Calculated properties

Experiment gives unstrained MgTi2O5 (pseudobrookite, Cmcm) a band gap of 3.4 eV. With DFT-PBE, we obtain for karrooite (magnesium dititanate) (space group Cmcm, No. 63) (+0.5% biaxial strain in the (001) plane) a calculated band-gap energy of 2.75 eV.
Calculations on InScYN3 (space group P3m1, No. 156) (-3% uniaxial strain along [0001], other dimensions held) with DFT-r2SCAN yield a calculated band-gap energy of 1.59 eV.